At the PBEsol level, RuCuAl (#74) (uniaxial [001] strain of +1%, laterally clamped) shows a calculated Eg of 0.00 eV.
At the MACE-MPA-0 (machine-learned potential) level, Sc4RhCo3 (#123) shows a cell volume per atom of 15.7 Å3/atom.
At the HSE06 level, TlSe-type InGaSe2 (#140) (initial space group I4cm) (remark: doubtful: it includes the strain energy of another functional's geometry) shows an energy relative to the I4/mcm phase of -33.55 meV per atom.
At the vdW-DF2 level, Na2CuSbS4 (#38) ((001) biaxial strain, ε∥ = +3%, ε⊥ = 0) shows a calculated Eg of 0.00 eV.
According to PET-OMat-S (machine-learned potential), ScIn2Al2N5 (#160) (R3m atomic arrangement with 10% mixed pairs) has an energy per atom referenced to the R3m-ordered phase with 20% unlike pairs of -5.131 meV per atom.
At the r²SCAN level, IrC4N2H4Br2 (Cmmm) (remark: doubtful: it includes the strain energy of another functional's geometry) shows a heat of formation of -0.11 eV atom⁻¹.
At the MACE-MPA-0+D3(BJ) (machine-learned potential) level, MgHgCd2Te4 (R3m) shows a G_VRH of 11.51 GPa, a Young's modulus E in the Hill approximation of 31.41 GPa, an elastic stiffness c11 of 59.74 GPa, an elastic stiffness c12 of 31.77 GPa, an elastic stiffness c13 of 25.85 GPa and an elastic stiffness c33 of 60.34 GPa.
According to WC, Co2AlSi (#225) (spins antiparallel between neighbouring (111) planes) has a net magnetic moment μ of 0.00 μB per atom.